Calculated properties

r2SCAN gives CoRuPt2Ni4Si8 (Cm) a density of states within about 0.4 eV of the Fermi energy of 0.320 states/eV per atom and an energy relative to the composition-weighted average of CoPtNi2Si4 and RuPtNi2Si4 in their Pm forms of 12.24 meV atom⁻¹. PET-OMat-S (machine-learned potential) predicts that the (010) surface of GeSiC (Imm2, No. 44) (5.1 Å thick layer) has a γ_surf of 1.52 J m-2. PBEsol predicts that the aluminum gallium sulfide AlGaS3 (R3c, No. 161) has an average electron effective mass of 0.17 m_e. PBEsol gives a (110)-oriented film of gallium aluminum nitride GaAlN2 (parent-cubic {100} orientation, with a thickness of about 8 Å) a cell length a of 4.138 Å, a cell length b of 4.142 Å, an average nearest-neighbor distance of 2.042 Å and a z_max − z_min of the atomic positions of 6.352 Å. PBE predicts that Li2NbSbO6 (R-3) has a cell length a of 5.195 Å and a unit-cell parameter c of 13.85 Å. PW91 gives a tungsten substitutional on niobium (WNb) in tantalum niobium carbide Ta2NbC3 (P-3m1, No. 164) (1 out of 4) (remark: doubtful: it includes the strain energy of another functional's geometry) a substitution energy of 1.66 eV. vdW-DF-cx predicts that Hf2Sn2Se7S (Cm, No. 8) has a computed energy gap of 0.54 eV. Experimentally, undoped MgO (Fm-3m) has a band gap of 7.8 eV (direct). r2SCAN predicts that the neutral copper interstitial (Cu_i) in wurtzite MgO (48 atoms per supercell) has a computed largest eigenvalue gap in the neighborhood of the Fermi level of 2.584 eV and a computed HOMO-LUMO gap of 0.000 eV.